{"compound": "dangling bond on a Ge atom bound to three Si atoms in the vicinity of the unstrained Si0.75Ge0.25(001)–SiO2 interface", "system": "0.5 Å into the Si0.75Ge0.25 from interface 2, total charge 0, reaction: Ge• + HF → Ge-F + H", "method": "LC-ωPBE", "remark": "one path at one site in one model; not checked against measurements", "reaction energy from separated reactants to separated products [eV]": 1.05}